Calculated properties

crystal & space group & case & method & remark & result \\
\hline
tetragonal titanium(IV) oxide (TiO2) & P4_2/mnm, tetragonal & rutile-type, tension parallel to [001] (other stress components fully relaxed) & r2SCAN & past the first instability in r2SCAN & true stress at 15% tensile strain 38.1 GPa; true stress at 17.5% tensile strain 41.7 GPa; true stress at 20% tensile strain 44.6 GPa; true stress at 22.5% tensile strain 47.0 GPa; true stress at 25% tensile strain 48.8 GPa; true stress at 27.5% tensile strain 50.3 GPa \\
trigonal Al3Ni2 & P-3m1, trigonal & Ni2Al3-type (D5₁₃), [0001] uniaxial-stress tension & r2SCAN & - & true stress at 1% tensile strain 2.86 GPa; true stress at 2.5% tensile strain 6.59 GPa; true stress at 5% tensile strain 11.8 GPa; true stress at 7.5% tensile strain 15.8 GPa; true stress at 10% tensile strain 18.8 GPa; true stress at 12.5% tensile strain 21.1 GPa \\
cubic elemental rhodium (Rh) & Fm-3m, cubic & one-dimensional strain normal to (110), laterally clamped & PBEsol & past the first instability in r2SCAN & true stress at 48% tensile strain 38.9 GPa; true stress at 51% tensile strain 38.7 GPa; true stress at 54% tensile strain 38.4 GPa; true stress at 57% tensile strain 38.0 GPa \\
cubic gallium(III) antimonide (GaSb) & F-43m, cubic & under uniaxial tension along [110], all other stress components relaxed & RPBE & - & true stress at 1% tensile strain 0.68 GPa; true stress at 2.5% tensile strain 1.65 GPa; true stress at 5% tensile strain 3.07 GPa; true stress at 7.5% tensile strain 4.24 GPa; true stress at 10% tensile strain 5.25 GPa; true stress at 12.5% tensile strain 6.06 GPa \\
molybdenum (Mo) & Im-3m, cubic & ordered alloy with Ga substituting for 1 of 16 Mo atoms, uncharged Mo15Ga ordered cell, symmetry Pm-3m, pulled along [100] under uniaxial stress & PBEsol & - & true stress at 13.8% tensile strain 24.4 GPa; true stress at 15% tensile strain 23.7 GPa \\
cubic indium monoarsenide (InAs) & F-43m, cubic & uniaxial tension along [100] superimposed on a constant hydrostatic pressure of 8 GPa, other stress components relaxed, stress and strain relative to the hydrostatic state & PBEsol & past the first instability in r2SCAN & true stress at 20% tensile strain 12.6 GPa; true stress at 22.5% tensile strain 13.6 GPa; true stress at 25% tensile strain 14.2 GPa; true stress at 26.5% tensile strain 14.5 GPa; true stress at 27.5% tensile strain 14.4 GPa; true stress at 28.7% tensile strain 13.9 GPa \\
HfS2 & P-3m1 & 1T polytype, in tension along [10-10], other stresses relaxed & rev-vdW-DF2 & past the first instability in r2SCAN+rVV10 & true stress at 15% tensile strain 14.8 GPa; true stress at 17.5% tensile strain 16.0 GPa; true stress at 20% tensile strain 16.8 GPa; true stress at 22.5% tensile strain 17.1 GPa; true stress at 25% tensile strain 17.1 GPa; true stress at 27.5% tensile strain 16.6 GPa \\
cubic zirconium(IV) carbide (ZrC) & Fm-3m, cubic & under uniaxial tension along [111], all other stress components relaxed & r2SCAN & past the first instability in r2SCAN & true stress at 17.5% tensile strain 59.9 GPa; true stress at 20% tensile strain 65.2 GPa; true stress at 22.5% tensile strain 69.7 GPa; true stress at 25% tensile strain 73.3 GPa; true stress at 27.5% tensile strain 76.2 GPa; true stress at 30% tensile strain 78.2 GPa \\
cubic platinum (Pt) & Fm-3m, cubic & under uniaxial tension along [100], all other stress components relaxed & r2SCAN & a lower, probably false magnetic state was set aside; sensitive to the electronic smearing; past the first instability in r2SCAN & true stress at 22.5% tensile strain 27.2 GPa; true stress at 25% tensile strain 28.0 GPa; true stress at 27.5% tensile strain 28.4 GPa; true stress at 30% tensile strain 28.5 GPa; true stress at 32.5% tensile strain 28.3 GPa; true stress at 35% tensile strain 28.2 GPa \\
trigonal trisilicon tetranitride (Si3N4) & P31c, trigonal & α-Si3N4 structure type, [2-1-10] uniaxial tensile loading, transverse and shear stresses relaxed & r2SCAN & - & true stress at 1% tensile strain 3.65 GPa; true stress at 2.5% tensile strain 9.12 GPa; true stress at 5% tensile strain 17.9 GPa; true stress at 7.5% tensile strain 26.4 GPa; true stress at 10% tensile strain 34.2 GPa; true stress at 12.5% tensile strain 41.3 GPa \\
hexagonal cobalt metal (Co) & P6_3/mmc, hexagonal & under uniaxial tension along [10-11], all other stress components relaxed & RPBE & - & true stress at 7.5% tensile strain 12.2 GPa \\
elemental ruthenium (Ru) & P6_3/mmc, hexagonal & ordered alloy with Sc substituting for 1 of 16 Ru atoms, neutral Ru15Sc supercell, space group P-6m2, uniaxial tension along [0001], all other stress components relaxed & r2SCAN & run without spin, though a magnetic state lies lower at the highest stress & true stress at 15% tensile strain 30.9 GPa; true stress at 17.5% tensile strain 30.3 GPa \\
wolfram (W) & Im-3m, cubic & ordered alloy with Cr substituting for 1 of 16 W atoms, uncharged W15Cr ordered cell, symmetry Pm-3m, pulled along [100] under uniaxial stress & PBEsol & - & true stress at 15% tensile strain 28.7 GPa; true stress at 17.5% tensile strain 27.5 GPa \\
orthorhombic zirconium disilicide (ZrSi2) & Cmcm, orthorhombic & C49-type, c < a < b, uniaxial tensile stress along [001], other stress components zero & RPBE & past the first instability in r2SCAN & true stress at 23.1% tensile strain 24.5 GPa; true stress at 23.8% tensile strain 24.5 GPa; true stress at 24.4% tensile strain 24.1 GPa; true stress at 25% tensile strain 3.19 GPa \\
CuI & F-43m & in tension along [100], other stresses relaxed & r2SCAN & past the first instability in r2SCAN & true stress at 30% tensile strain 9.84 GPa; true stress at 32.5% tensile strain 10.6 GPa; true stress at 35% tensile strain 11.2 GPa; true stress at 37.5% tensile strain 11.9 GPa; true stress at 40% tensile strain 12.4 GPa; true stress at 42.5% tensile strain 12.9 GPa \\
TaAl3 & I4/mmm & D022 structure, in tension along [100], other stresses relaxed & PBEsol & past the first instability in r2SCAN & true stress at 13.8% tensile strain 20.6 GPa; true stress at 14.4% tensile strain 20.4 GPa; true stress at 15% tensile strain 19.3 GPa \\
cubic nickel (Ni) & Fm-3m, cubic & under uniaxial tension along [211], all other stress components relaxed & PBEsol & past the first instability in PBEsol & true stress at 10% tensile strain 20.9 GPa; true stress at 12.5% tensile strain 23.6 GPa; true stress at 15% tensile strain 25.3 GPa; true stress at 17.5% tensile strain 26.1 GPa; true stress at 20% tensile strain 26.2 GPa; true stress at 22.5% tensile strain 25.6 GPa \\
titanium(III) nitride (TiN) & Fm-3m, cubic & ordered alloy with Ta substituting for 1 of 8 Ti atoms, neutral Ti7TaN8 cell of symmetry Fm-3m, in tension along [100], other stresses relaxed & PBEsol & - & true stress at 15% tensile strain 34.8 GPa; true stress at 17.5% tensile strain 33.6 GPa \\
NiSi2 & Fm-3m & fluorite-type structure, in tension along [100], other stresses relaxed & RPBE & past the first instability in r2SCAN & true stress at 40% tensile strain 22.3 GPa; true stress at 42.5% tensile strain 23.0 GPa; true stress at 45% tensile strain 23.7 GPa; true stress at 47.5% tensile strain 24.4 GPa; true stress at 50% tensile strain 25.0 GPa; true stress at 52.5% tensile strain 25.6 GPa \\
NbAl3 & I4/mmm & D022 structure, under a constant hydrostatic pressure of 4 GPa, in tension along [100], other stresses relaxed, stress and strain counted from the hydrostatic state & RPBE & - & true stress at 13.8% tensile strain 22.2 GPa; true stress at 14.4% tensile strain 22.4 GPa \\
indium monophosphide (InP) & F-43m, cubic & ordered alloy with Sn substituting for 1 of 8 In atoms, neutral In7SnP8 supercell, space group F-43m, uniaxial tension along [111], all other stress components relaxed & r2SCAN & - & true stress at 15% tensile strain 10.8 GPa; true stress at 17.5% tensile strain 11.3 GPa; true stress at 18.8% tensile strain 11.2 GPa; true stress at 20% tensile strain 10.8 GPa \\
orthorhombic nickel monogermanide (NiGe) & Pnma, orthorhombic & MnP structure with b < a < c, under uniaxial tensile stress in the [100] direction & RPBE & - & true stress at 1% tensile strain 0.91 GPa; true stress at 2.5% tensile strain 1.57 GPa; true stress at 5% tensile strain 3.38 GPa; true stress at 7.5% tensile strain 4.79 GPa; true stress at 10% tensile strain 5.61 GPa; true stress at 12.5% tensile strain 6.65 GPa \\
cubic lithium fluoride (LiF) & Fm-3m, cubic & under uniaxial tension along [110], all other stress components relaxed & PBEsol & - & true stress at 1% tensile strain 1.27 GPa; true stress at 2.5% tensile strain 3.01 GPa; true stress at 5% tensile strain 5.51 GPa; true stress at 7.5% tensile strain 7.53 GPa; true stress at 10% tensile strain 9.18 GPa; true stress at 12.5% tensile strain 10.4 GPa \\
tetragonal barium metatitanate (BaTiO3) & P4mm, tetragonal & tetragonal perovskite, uniaxial tension along [111], other stresses relaxed & RPBE & in r2SCAN the structure is unstable, or nearly so, even before it's strained; the structure may change to another form before the highest stress & true stress at 12.5% tensile strain 6.05 GPa; true stress at 15% tensile strain 5.87 GPa \\